According to RPBE, NO adsorbed on Ru(0001), with a quarter layer of O in hcp hollows (2×2) (coverage 0.99 per nm², intact) has a shortest bond from adsorbate N to surface Ru of 1.76 Å.